Computed values

Formula & Space group & Case & Theory & Remark & Result \\
\hline
wurtzite GaN & - & Fe-for-Ga substitution complexed with a Mg-for-Ga substitution, charge -1, Cs symmetry, local vibrational mode: the 2nd highest of 3, in a phonon gap & PBEsol at r²SCAN's lattice & its lab check passed, but had no case like this & harmonic wavenumber 357 cm⁻¹ \\
β-Si₃N₄(0001) with NH₂ and NH coverages of 6.0 and 6.0 nm⁻² & - & band of the C-C stretch of CH2 bonded to C and Ru (mixed with the umbrella of CH3 bonded to C; scissor of CH2 bonded to C and Ru; the higher in wavenumber of 2 such; one mode per cell) at the reacting site after the step Ru(dmbd)(CO)3 → Ru(dmbd)(CO)2* + CO (dmbd = 2,3-dimethylbutadiene), lateral cell size 1.5 nm² & r²SCAN+rVV10 & such values missed their lab check in r2SCAN+rVV10; the product may have lower forms & harmonic wavenumber 1342 cm⁻¹ \\
α-cristobalite SiO2(101) with 4.9 single silanols per nm² & - & band of the O-H stretch of OH bonded to Hf (the 2nd highest in wavenumber of 3 such; one mode per cell) at the reacting site before the step Hf-O-H* + GaMe3 → Hf-O-GaMe2* + CH4 (earlier: HfCl4 binds at O-H and loses Cl as HCl, then H2O replaces the grafted group's Cl with OH, releasing HCl (three times)), 1.6 nm² cell & rev-vdW-DF2 & such values missed their lab check in r2SCAN+rVV10 & harmonic wavenumber 3728 cm⁻¹ \\
OH-terminated α-Al₂O₃(0001) with 15.3 bridging OH nm⁻² & - & band of the O-H stretch of hydrogen-bonded OH bonded to two Al (the lower in wavenumber of 2 such; one mode per cell) at the reacting site after the step O-SiMe3* + ZnEt2 → O-ZnEt* + SiMe3Et (earlier: SiMe3(NMe2) binds at O-H and loses NMe2 as HNMe2), lateral cell size 1.4 nm² & rev-vdW-DF2 & such values missed their lab check in r2SCAN+rVV10; the product may have lower forms & harmonic wavenumber 3332 cm⁻¹ \\
amorphous InGaZnO₄ surface model (OH coverage = 6.9 nm⁻²) & - & band of the rock of CH2 bonded to C and Zn (mixed with the rock of CH3 bonded to C; one mode per cell) at the reacting site before the step O-H* + O-ZnEt* → (O)2Zn* + C2H6 (earlier: ZnEt2 binds at O-H and loses Et as C2H6), lateral cell size 1.2 nm² & PBEsol & such values missed their lab check in r2SCAN+rVV10; one small patch, and a learned potential made the glass & harmonic wavenumber 614 cm⁻¹ \\
hydroxylated (1̄11) surface of monoclinic HfO₂ with 2.3 terminal OH/nm² and 2.3 bridging OH/nm² & - & band of the umbrella of CH3 bonded to C (2 modes per cell) at the reacting site after the step O-H* + GaEt3 → O-GaEt2* + C2H6, lateral cell size 1.3 nm² & r²SCAN+rVV10 & such values missed their lab check in r2SCAN+rVV10; the product may have lower forms & intensity-weighted harmonic frequency ΣI_iω_i/ΣI_i 1385 cm⁻¹ \\
4H-SiC & - & S-for-Si substitution, 4H polytype, charge +2, C3v symmetry, local vibrational mode: the 3rd highest of 3, mostly of atoms other than the defect's S, in a phonon gap & PBEsol at r²SCAN's lattice & its lab check passed, but had no case like this & harmonic wavenumber 683 cm⁻¹ \\
pristine Rh(111) slab & - & band of the bend of NH bonded to N and two Rh (the higher in wavenumber of 2 such; one mode per cell) at the reacting site after the step N2H4 → NHNH2* + H* (N2H4 dissociates at a bond to H), lateral cell size 1.0 nm² & rev-vdW-DF2 & such values missed their lab check in r2SCAN+rVV10; the product may have lower forms & harmonic wavenumber 1268 cm⁻¹ \\
hexagonal La₂O₃ & P3̄m1, No. 164 & Al-for-La substitution, charge -1, Cs but nearly C3v symmetry, local vibrational mode: the 2nd highest of 4 & HSE06 at r²SCAN's lattice & its lab check passed, but had no case like this & harmonic wavenumber 682 cm⁻¹ \\
pristine Ru(0001) slab & - & band of the bend of CH bonded to two C, Pt and Ru (the 8th highest in wavenumber of 8 such; 2 modes per cell) at the reacting site after the step Pt(MeCp)Me3 → C9H15Pt* + H* (Pt(MeCp)Me3 dissociates at a C-H bond of the ring's methyl), lateral cell size 1.0 nm² & r²SCAN+rVV10 & such values missed their lab check in r2SCAN+rVV10; the product may have lower forms & intensity-weighted harmonic frequency ΣI_iω_i/ΣI_i 713 cm⁻¹; harmonic band position after H → D exchange 510 cm⁻¹ \\
silicon (001) (clean, 2x1 reconstruction) & - & band of the bend of SiH bonded to C and two Si (mixed with the C-Si stretch of SiH2 bonded to C and Si; skeletal bend at C bonded to four Si; the highest in wavenumber of 3 such; one mode per cell) at the reacting site after the step Si2H6(g) → Si2H5* + H* (at the two atoms of one dimer (bare Si and bare C)), lateral cell size 2.4 nm² & rev-vdW-DF2 & the product may have lower forms & harmonic wavenumber 797 cm⁻¹ \\
Ge-I & - & substitutional C impurity complexed with a substitutional Sn impurity, at the measured lattice, charge 0, C3v symmetry, local vibrational mode: the highest of 2, 2-fold degenerate & RPBE & - & harmonic mode frequency ω (64-site supercell, Brillouin zone sampled at one point) 544 cm⁻¹ \\
CuAu-I ordered GaInAs₂ & P4̄m2, No. 115 & Be-for-Ga substitution complexed with H in an interstitial position, In and Ga in alternate (001) planes (the real alloy is mostly random), charge 0, Cs symmetry, local vibrational mode: the 5th highest of 6, a bend or wag of H across its bonds to As and Be & r2SCAN & the cell may be too small & harmonic wavenumber 416 cm⁻¹; harmonic wavenumber with deuterium substituted for the hydrogen atom of the defect 306 cm⁻¹ \\
pristine Co(0001) slab & - & band of the C-H stretch of CH bonded to two C and two Co (one mode per cell) at the reacting site after the step aniline → NHPh* + H* (aniline dissociates at a bond to H), lateral cell size 0.8 nm² & r²SCAN+rVV10 & such values missed their lab check in r2SCAN+rVV10; the product may have lower forms & harmonic wavenumber 2993 cm⁻¹; anharmonic vibrational frequency in the Morse approximation 2855 cm⁻¹; harmonic band position after H → D exchange 2207 cm⁻¹ \\
alpha-quartz GeO2 & P3121 & P on Ge's site, charge +1, C2 symmetry, local vibrational mode: the highest of 9 & HSE06 at r²SCAN's lattice & its lab check passed, but had no case like this & harmonic wavenumber 1116 cm⁻¹ \\